Computed values

Task: estimate the PET-OMat-S (machine-learned potential) result for ordered Mg2RhSn0.5Ge0.5(11-20) surface (space group P-6m2) (6.6 Å thick layer).
Answer: surface energy σ 0.95 J/m2

Task: estimate the r²SCAN result for a neutral arsenic-on-antimony antisite defect (next to 4 Ga) in Ga2InAsSb2 (space group P3m1) (24 atoms per supercell).
Answer: mean outward displacement of first-shell atoms from the defect site -0.120 Å and maximum host-atom displacement Δr_max 0.124 Å

Task: estimate the r²SCAN+rVV10 result for a 2D form of TlI-type thallous bromide (1-layer).
Answer: cleavage energy 0.36 J/m2

In experiments on undoped ZnS (cubic, F-43m), the band gap is 3.68 eV (298 K).
Q: What does vdW-DF2 give for substitutional tungsten on the zinc site (site 3 of 8) in zinc(II) sulfide (space group P3m1) (substituted fraction x = 1/24)?
A: The calculated width of the largest electronic gap close to E_F is 1.472 eV and the calculated HOMO-LUMO energy gap ΔE_HL is 0.000 eV.